[r2SCAN+U] B₂FeO₄ (I4̄): ρ = 3.94 g/cm³, decomposition energy (negative if stable) = 53 meV/atom
[r2SCAN meta-GGA] Cu₂PdPt (Fm3̄m): ρ = 13.37 g/cm³, decomposition energy (negative if stable) = 20 meV/atom, cohesive energy Ec = 4.53 eV per atom, density of states at the Fermi level = 0.96 per eV per atom
[r2SCAN meta-GGA] HfNi₉Ti₂ (Cmcm): ρ = 9.42 g/cm³, decomposition energy (negative if stable) = 6 meV/atom, cohesive energy Ec = 5.27 eV per atom, density of states at the Fermi level = 0.16 per eV per atom
[DFT (PBE)] LaPO4 (P6222): ρ = 3.91 g/cm³, decomposition energy (negative if stable) = -135 meV/atom, cohesive energy Ec = 6.38 eV per atom [lab value: LaPO4 (monazite, P21/c): density 5.08 g/cm³ (calculated from cell)]
[DFT (PBE)] Cl₇LuZr (P2₁/m): ρ = 2.58 g/cm³, decomposition energy (negative if stable) = 41 meV/atom, cohesive energy Ec = 4.28 eV per atom
[DFT (PBE)] KLi₅O₃ (Pmma): ρ = 1.71 g/cm³, cohesive energy Ec = 3.58 eV per atom
[r2SCAN+rVV10] F₄LaTl (I4₁/amd): ρ = 6.47 g/cm³, decomposition energy (negative if stable) = 77 meV/atom, cohesive energy Ec = 5.28 eV per atom
[r2SCAN meta-GGA] AlIr₂SiU (P4/nmm): ρ = 13.06 g/cm³, cohesive energy Ec = 6.53 eV per atom, density of states at the Fermi level = 0.681 per eV per atom